N_O in amorphous In-Zn oxide (In:Zn = 1:1) (on a fourfold-coordinated O site with In neighbors at 2.10, 2.14, 2.17 and 2.18 Å in the defect-free host) was studied in HSE06 hybrid DFT (remark: a learned potential made the glass; not checked against measurements, and a related check on crystals missed; one site in one model), where its (+/-) level relative to the valence band maximum equals 1.54 eV.

Hf on Al's site in alpha-Al2O3 in R-3c (net spin 0 μB at charge +1 and 1 μB at charge 0) was studied in HISS (remark: this method missed its lab check), where its (+/0) level relative to the valence band maximum equals 7.44 eV and its (+/0) level's depth below the conduction band minimum equals 2.01 eV.

A substitutional iridium impurity (Ir<sub>C</sub>) in cubic diamond (C) (energetically preferred configuration in each charge state) was studied in DD-r²SCAN, where its (0/-) level relative to the valence band maximum equals 4.54 eV, its pressure coefficient of ε(0/-1) − E<sub>V</sub> equals 3 meV/GPa and its d[E<sub>C</sub> − ε(0/-1)]/dP equals 3 meV/GPa.

Within r²SCAN+rVV10, Ti on W's site beside a vacancy of Se in free-standing monolayer 2H-WSe2 (remark: such values missed their lab check) is found to have a (-/2-) level relative to the valence band maximum of 1.45 eV, a (-/2-) level's depth below the conduction band minimum of 0.25 eV and a (-1/-2) transition level referenced to vacuum of -3.90 eV.

Carbon at an interstitial site (C<sub>i</sub>) in rhombohedral GeTe was studied in DD-RSH-CAM + a hydrogenic model with r²SCAN's band mass (remark: a lower state may be missing; spin-orbit coupling matters here, and is left out; this method missed its lab check), where its (0/-) level relative to the valence band maximum equals 0.00 eV, its (0/-) level's depth below the conduction band minimum equals 0.55 eV, its (-/2-) level relative to the valence band maximum equals 0.00 eV and its (-/2-) level's depth below the conduction band minimum equals 0.55 eV.

Within HSE06 on r²SCAN geometries, an Cu atom inserted into amorphous CaMgSi<sub>2</sub>O<sub>6</sub> (mean over the most stable site of each cell) (remark: not checked against measurements; a learned potential made the glass) is found to have a (2+/+) level relative to the valence band maximum of 1.99 eV and a (+/-) level relative to the valence band maximum of 4.51 eV.

Within HISS, Fe on Hf's site in monoclinic HfO2 in P21/c (net spin 5 μB at charge +1 and 4 μB at charge 0) (remark: the spin is unsure; this method missed its lab check) is found to have a (+/0) level relative to the valence band maximum of 1.21 eV and a (+/0) level's depth below the conduction band minimum of 5.37 eV.

Rh on Al's site in zinc-blende AlAs in F-43m was studied in HSE06 hybrid DFT (remark: less sure for a partly filled d or f shell; a charge may not be stable), where its (-/2-) level relative to the valence band maximum equals 2.02 eV and its (-/2-) level's depth below the conduction band minimum equals 0.07 eV.

Interstitial Co in GaAl7N8 in Cm (an ordered alloy) was studied in HSE06 hybrid DFT (remark: a lower state may be missing; less sure for a partly filled d or f shell; the host's gap may be too narrow; this method missed its lab check), where its (2+/+) level relative to the valence band maximum equals 1.29 eV, its (2+/+) level's depth below the conduction band minimum equals 3.94 eV, its (+/0) level relative to the valence band maximum equals 4.13 eV, its (+/0) level's depth below the conduction band minimum equals 1.10 eV, its (0/-) level relative to the valence band maximum equals 4.56 eV and its (0/-) level's depth below the conduction band minimum equals 0.67 eV.

Within DD-r²SCAN, a gallium vacancy next to hydrogen at an interstitial site (V<sub>Ga</sub>–H<sub>i</sub>) in zinc-blende GaP in F-43m, No. 216 (energetically preferred configuration in each charge state) (remark: not checked against measurements) is found to have a (0/-) level relative to the valence band maximum of 0.53 eV, a pressure coefficient of ε(0/-1) − E<sub>V</sub> of -11 meV/GPa and a d[E<sub>C</sub> − ε(0/-1)]/dP of -7 meV/GPa.

Within r2SCAN meta-GGA, platinum at an interstitial site (Pt<sub>i</sub>) in β-Si<sub>3</sub>N<sub>4</sub> (energetically preferred configuration in each charge state) (remark: not checked against measurements) is found to have a (+/0) level relative to the valence band maximum of 1.22 eV, a pressure coefficient of ε(+1/0) − E<sub>V</sub> of -1 meV/GPa and a d[E<sub>C</sub> − ε(+1/0)]/dP of 15 meV/GPa.

Within HSE06 hybrid DFT, Ge on Ga's site next to a vacancy of Ga in β-Ga2O3 in C2/m (in its lowest form at each charge) (remark: its two charges lie on unlike sites or axes; not checked against measurements) is found to have a (0/2-) level relative to the valence band maximum of 1.58 eV, a pressure coefficient of ε(0/-2) − E<sub>V</sub> of 20 meV/GPa and a d[E<sub>C</sub> − ε(0/-2)]/dP of 26 meV/GPa.